Computed values

HSE06 run on (11-20) CaAlAsO surface [P63mc, hexagonal], 5.8 Å thick layer finished: calculated band gap = 2.42 eV
r2SCAN run on Cr2Mn [P-3m1, trigonal] finished: DOS near E_F (about ±0.2 eV) = 1.213 states/eV per atom, mean carrier speed at the Fermi energy = 3.437 10⁵ m/s
PBEsol run on TaCo2Ni [I-4m2], (100) surface, 9.0 Å film finished: avg. NN distance r_NN = 2.473 Å, geometric slab thickness excluding atomic radii = 7.167 Å, shortest nearest-neighbor distance = 2.425 Å
HSE06 run on TiAl3-type TaPd3, Mn-on-Pd substitution (site 1 of 2), substitution level 1/27 (remark: doubtful) finished: energy of substitution = 0.94 eV
PBEsol run on Ta3W2Mo, (100) surface slab, approximately 8 Å thick, indexed in the ordered unit cell, with Co on the outermost W sites finished: avg. NN distance r_NN = 2.574 Å, vertical distance between the top and bottom atoms = 7.033 Å, distance from a substituted site to the nearest host atom in the film = 2.297 Å
r2SCAN run on (11-20) YIr2O6 surface [P-31m, trigonal], 10.4 Å thick layer (remark: not the ground state; doubtful: the cells may differ in a second way, such as a distortion that only some of them made, so their differences needn't come from the stated change) finished: largest atomic spin magnetic moment = 0.429 μ_B
HSE06 run on Pt4AuCu [P4/mmm], (110) surface, 5.9 Å film finished: work function φ = 5.33 eV
PBEsol run on Ti2MoNi [P4/mmm, tetragonal] finished: minimum optical phonon frequency ω_min at the Γ point (imaginary modes negative) = 114.6 1/cm